formula; space group; theory; remark; formation enthalpy [eV per atom]; measured
AgAuIn4; P4/mmm; OFR2; doubtful: it includes the strain energy of another functional's geometry; -0.17; -
MgMoAu2; P4/mmm; DFT-PBEsol; -; -0.11; -
Hf2CB; I41/amd; DFT-PBEsol; -; -0.72; -
Ba2MgCl6; P-62m; PET-OMat-S (machine-learned potential); -; -2.35; -
NiIn2; I4/mcm; DFT-r2SCAN; -; -0.14; -
RuRh4Ga5; P4/mmm; DFT-r2SCAN; -; -0.67; -
Hf2SnS3Te3; P3m1; PET-OMat-S (machine-learned potential); doubtful: it includes the strain energy of another functional's geometry; -0.83; -
MgAu2SiTe4; I-42m; DFT-PBEsol; -; -0.17; -
Zn2Al3InO8; R-3m; r2SCAN+D4; -; -2.61; -
Na2CaSbH; P4/mmm; DFT (LDA); -; -0.70; -
Sc4TiNbIn6; I4/mmm; PET-OMat-S (machine-learned potential); -; -0.31; -
Ti3Ru; P4/mmm; BEEF-vdW; -; -0.36; -
TiTa7; P4/mmm; DFT-HSE06; -; 0.04; -
Cu3AsSe2S2; Cmm2; DFT-HSE06; -; -0.24; -
VB3; R-3m; vdW-DF; -; -0.39; -
HfZrGa; P63/mmc; DFT-r2SCAN; -; -0.43; -
Na4Br3I; Pm-3m; DFT-PBEsol; -; -1.59; -
WVSiGe3; Amm2; DFT-HSE06; doubtful: it includes the strain energy of another functional's geometry; -0.12; -
Ba2TiPdO6; Fm-3m; rSCAN; -; -2.53; -
Tl2Ti2O7; C2/m; DFT-PBEsol; -; -1.98; -
Al2TaC3; P-3m1; DFT-PBEsol; -; 0.05; -
HgZn3SeTe3; R3m; DFT-r2SCAN; -; -0.49; -
MgZrNi2; Fm-3m; PET-OMat-S (machine-learned potential); -; -0.35; -
Ga2Al2N3As; Cmm2; PET-OMat-S (machine-learned potential); -; -0.52; -
Nb4Mo3Pt; Pmmm; optB86b-vdW; doubtful: it includes the strain energy of another functional's geometry; -0.23; -
BaCdPt2Al; I-4m2; DFT-PBEsol; doubtful: it relaxed to a cell whose proportions differ from the given one's by over 8%; -0.64; -
ScInAl2N4; P2/m; DFT-PBEsol; -; -1.08; -
Nb2Ga5Pd; C222; DFT-r2SCAN; -; -0.35; -
KCd2InSe4; I-42m; MS1; doubtful: it relaxed to a cell whose proportions differ from the given one's by over 8%; -0.72; -
ZrSiO4; P63mc; r2SCAN+rVV10; doubtful: it includes the strain energy of another functional's geometry; -3.23; ZrSiO4 (zircon, I41/amd): formation enthalpy -2033.4 kJ/mol (298 K)
PbMg4SeTe4; I4/mmm; DFT-r2SCAN; -; -0.92; -
cobalt phosphoselenide; Pmn21; r2SCAN+rVV10; -; -0.49; -